Simulation summary

## Ca4MgSe5 (R-3m)
HSE results
calculated widest gap near the Fermi level: 3.035 eV
calculated gap between filled and empty levels: 3.035 eV

## Y₄N₂STeSe (Cm)
AK13 results
hole mass (harmonic mean over directions): 0.593 m_e

## Mg₄IrRh₃(101̄0) (R3̄m), 3.8-Å-thick slab
optB88-vdW results
remark: doubtful: it includes the strain energy of another functional's geometry
surface energy: 1.51 J/m2

## cubic SrFeO₃
r2SCAN-L results
density of states within about 0.4 eV of the Fermi level: 0.242 states/eV per atom
spin polarisation near the Fermi level: -33.74 %
largest spin moment on one atom: 2.863 μB
experiment: ordered moment 2.7 μB (perovskite, for Fe, 77 K, helical spin structure)